Simulation summary

amorphous Ge-Te-Si-Sb (31 at.% Te, 17 at.% Si and 16 at.% Sb, balance Ge) by r2SCAN+rVV10 (remark: a learned potential made the glass; this method failed its lab check; its conductivities tend to be low) => κAF(100 K) 0.148 W/(m K), κAF(150 K) 0.157 W/(m K), κAF(200 K) 0.161 W/(m K), κAF(250 K) 0.162 W/(m K), κAF(400 K) 0.165 W/(m K), κAF(500 K) 0.165 W/(m K)
Fe-P-Si-B glass (18 at.% P, 14 at.% Si and 5 at.% B, balance Fe) by r²SCAN (remark: a learned potential made the glass) => ρ 6.49 g cm⁻³
amorphous Zr51Mo49 by r²SCAN (remark: a learned potential made the glass; this method failed its lab check) => κ_total(100 K) 2.43 W/(m K), κ_total(150 K) 3.44 W/(m K), κ_total(200 K) 4.40 W/(m K), κ_total(250 K) 5.34 W/(m K), κ_total(400 K) 8.18 W/(m K), κ_total(500 K) 10.1 W/(m K)
amorphous In81Ge19 oxide by r2SCAN+rVV10 (remark: a learned potential made the glass; this method failed its lab check; its conductivities tend to be low) => κAF(600 K) 0.855 W/(m K)
amorphous zinc silicon indium oxide (Zn₀.₄₉Si₀.₃In₀.₂₁O₁.₄₀₅) by r2SCAN+rVV10 (remark: a learned potential made the glass; this method failed its lab check; its conductivities tend to be low) => Allen–Feldman thermal conductivity κAF at 300 K 0.649 W/(m K), α(300 K) 0.269 mm²/s
Zr-Ni glass (46 at.% Ni, balance Zr) by r²SCAN (remark: a learned potential made the glass) => ρ 7.42 g cm⁻³
amorphous tin gallium oxide (Sn₀.₇₁Ga₀.₂₉O₁.₈₅₅) by r2SCAN+rVV10 (remark: a learned potential made the glass) => average Born effective charge of Ga 3.09 e, average Born effective charge of O -2.05 e, average Born effective charge of Sn 4.10 e
Ta-Si glass (38 at.% Si, balance Ta) by r²SCAN (remark: a learned potential made the glass) => ρ 12.5 g cm⁻³
amorphous S-Ge-Se (28 at.% Ge and 16 at.% Se, balance S) by r2SCAN+rVV10 (remark: a learned potential made the glass) => cv (harmonic, 500 K) 0.469 J/(g K), cv (harmonic, 600 K) 0.475 J/(g K)
amorphous Si₀.₁₇₆C₀.₈₂₄:H (26 at.% H, 2.072 g/cm3) by r2SCAN+rVV10 (remark: a learned potential made the glass) => p 2.5 GPa
amorphous Si94Al6 oxide by r2SCAN+rVV10 (remark: a learned potential made the glass; the cells have voids) => average Born effective charge of Al 2.60 e, average Born effective charge of O -1.61 e, average Born effective charge of Si 3.20 e
amorphous silicon zirconium zinc tellurium oxide (Si₀.₂₂Zr₀.₁₈Zn₀.₀₆Te₀.₅₄O₁.₉₄) by r2SCAN+rVV10 (remark: a learned potential made the glass; this method failed its lab check; its conductivities tend to be low) => κAF(600 K) 0.606 W/(m K)